{"formula": "Cu2PH", "sg": "P-6m2", "case": "at 6 GPa", "xc": "AM05", "density of states within about 0.2 eV of the Fermi energy [states/eV per atom]": 0.340, "mean carrier speed at the Fermi energy [10⁵ m/s]": 6.752}
{"formula": "α-MnAs", "sg": "P63/mmc", "xc": "DFT (PBE)", "unit-cell parameter a [Å]": 3.666, "c lattice constant [Å]": 5.500, "ρ [g/cm³]": 6.736, "nearest-neighbor distance averaged over all atoms [Å]": 2.524, "experimental value": "a = 3.725, c = 5.713 Å (NiAs type, X-ray diffraction), density = 6.18 g/cm³"}